{"formula": "orthorhombic Au8Pd2CaSr", "sg": "Imm2", "xc": "DFT-r2SCAN", "density of electronic states g(E) within roughly 0.4 eV on either side of the Fermi level [states/eV per atom]": 0.270, "modulus of rigidity (Hill average) [GPa]": 37.49, "Young's modulus (Voigt–Reuss–Hill average) [GPa]": 101.3, "maximum zone-centre vibrational frequency of the computational cell [1/cm]": 200.6, "formation energy referenced to the P-6m2 phases of SrPdAu4 and CaPdAu4 [meV/atom]": -1.345, "ν (Hill average)": 0.351}
{"formula": "pyrite-type nickel disulfide", "sg": "Pa-3", "xc": "M11-L", "density of electronic states g(E) within roughly 0.4 eV on either side of the Fermi level [states/eV per atom]": 0.794}
{"formula": "TaNbAu8", "sg": "Cmmm", "xc": "DFT-r2SCAN", "density of electronic states g(E) within roughly 0.4 eV on either side of the Fermi level [states/eV per atom]": 0.449, "maximum zone-centre vibrational frequency of the computational cell [1/cm]": 205.5, "formation energy referenced to the I4/mmm phases of TaAu4 and NbAu4 [meV/atom]": -1.040}
{"formula": "monoclinic Zn10PdNi", "sg": "C2/m", "xc": "vdW-DF-cx", "density of electronic states g(E) within roughly 0.4 eV on either side of the Fermi level [states/eV per atom]": 0.268}
{"formula": "orthorhombic RuTa", "sg": "Pmmn", "case": "lattice parameters set to MoRu values", "xc": "optB88-vdW", "density of electronic states g(E) within roughly 0.4 eV on either side of the Fermi level [states/eV per atom]": 1.066}
{"formula": "trigonal Rh9V2Hf", "sg": "P-3m1", "case": "ε_biax = +1.6% in the (0001) plane", "xc": "DFT-r2SCAN", "density of electronic states g(E) within roughly 0.4 eV on either side of the Fermi level [states/eV per atom]": 0.711, "strain energy [meV/atom]": 12.19, "avg. in-plane stress (+ = tension) [GPa]": 8.388}
{"formula": "Ti4AlAg3", "sg": "I4/mmm", "xc": "DFT-PBEsol", "density of electronic states g(E) within roughly 0.4 eV on either side of the Fermi level [states/eV per atom]": 1.162, "modulus of rigidity (Hill average) [GPa]": 40.84, "Young's modulus (Voigt–Reuss–Hill average) [GPa]": 110.7, "maximum zone-centre vibrational frequency of the computational cell [1/cm]": 312.7, "formation energy referenced to the P4/mmm phases of TiAl and TiAg [meV/atom]": -0.881, "ν (Hill average)": 0.355}
{"formula": "orthorhombic In3VNb2Hf6", "sg": "Cmmm", "xc": "DFT-PBEsol", "density of electronic states g(E) within roughly 0.4 eV on either side of the Fermi level [states/eV per atom]": 0.969, "spin polarization P close to the Fermi level [%]": -10.55, "modulus of rigidity (Hill average) [GPa]": 48.02, "Young's modulus (Voigt–Reuss–Hill average) [GPa]": 126.6, "ν (Hill average)": 0.319, "polycrystalline longitudinal elastic wave velocity vl [km s⁻¹]": 3.967}
{"formula": "orthorhombic Sn5InNi2Sr2", "sg": "Amm2", "xc": "HSEsol", "density of electronic states g(E) within roughly 0.4 eV on either side of the Fermi level [states/eV per atom]": 0.288}
{"formula": "orthorhombic AgW5", "sg": "Cmmm", "xc": "OFR2", "density of electronic states g(E) within roughly 0.4 eV on either side of the Fermi level [states/eV per atom]": 0.852}
{"formula": "trigonal TaW5N6", "sg": "P3m1", "xc": "DFT-HSE06", "density of electronic states g(E) within roughly 0.4 eV on either side of the Fermi level [states/eV per atom]": 0.550}
{"formula": "tau-manganese aluminum", "sg": "P4/mmm", "xc": "DFT-HSE06", "density of electronic states g(E) within roughly 0.4 eV on either side of the Fermi level [states/eV per atom]": 0.381, "spin polarization P close to the Fermi level [%]": -47.47, "maximum atom-resolved spin moment [μ_B]": 3.930, "observed": "MnAl (τ, P4/mmm): ordered moment 1.94 μB (for Mn)"}
{"formula": "SiGe2P4", "sg": "Fd-3m", "xc": "DFT-PBEsol", "density of electronic states g(E) within roughly 0.4 eV on either side of the Fermi level [states/eV per atom]": 0.480, "maximum zone-centre vibrational frequency of the computational cell [1/cm]": 396.5, "formation energy referenced to the Fd-3m phases of Ge3P4 and Si3P4 [meV/atom]": 44.52}
{"formula": "monoclinic BiAl2AsTe4", "sg": "P2/m", "xc": "DFT-PBEsol", "density of electronic states g(E) within roughly 0.4 eV on either side of the Fermi level [states/eV per atom]": 0.481, "modulus of rigidity (Hill average) [GPa]": 17.95, "Young's modulus (Voigt–Reuss–Hill average) [GPa]": 48.31, "maximum zone-centre vibrational frequency of the computational cell [1/cm]": 234.7, "ν (Hill average)": 0.345, "polycrystalline longitudinal elastic wave velocity vl [km s⁻¹]": 3.382}
{"formula": "monoclinic PdNb2", "sg": "C2/m", "xc": "WC", "density of electronic states g(E) within roughly 0.4 eV on either side of the Fermi level [states/eV per atom]": 0.781}
{"formula": "orthorhombic PdCoNb", "sg": "Imm2", "xc": "DFT (LDA)", "density of electronic states g(E) within roughly 0.4 eV on either side of the Fermi level [states/eV per atom]": 0.894}